DFT results

amorphous SiO2 surface model (OH coverage = 4.1 nm⁻²), band of the umbrella of CH3 bonded to O (2 modes per cell) at the reacting site after the step O-H* + O-Hf(OMe)3* → (O)2Hf(OMe)2* + MeOH (earlier: Hf(OMe)4 monomer binds at O-H and loses OMe as MeOH), simulation cell of 1.5 nm² | DFT (PBEsol) (remark: not checked against measurements; one small patch, and a learned potential made the glass; the product may have lower forms; rough, from few k-points) | per-cell infrared absorption intensity summed over x and y in the surface plane: 7.8 km/mol